With r2SCAN shifted to the HSE06 gap, we obtain for Mg2YLiS4 (space group P2/m) a 589 nm refractive index along an indicatrix axis inclined at 34° to a of 2.35, an index of refraction along b at a wavelength of 589 nm of 2.37 and a 589 nm refractive index for polarization 16° off the c-axis of 2.41.
Calculations on MnCu2Te3 (space group P2_1/m) with r2SCAN+rVV10 yield a local magnetic moment on Mn of 3.88 μ_B.
Calculations on In2AuY (space group Cmcm) with DFT (r2SCAN) yield an interband imaginary permittivity ε″ at 3 eV of 16 and an interband imaginary permittivity ε″ at 5 eV of 5.3.
With r2SCAN+rVV10, we obtain for C5H13NO7 (space group P2_1) an average Bader volume per C atom of 6.2 Å^3, an average Bader volume per H atom of 3.5 Å^3, an average Bader volume per O atom of 16.4 Å^3 and an average Bader volume per N atom of 13.2 Å^3.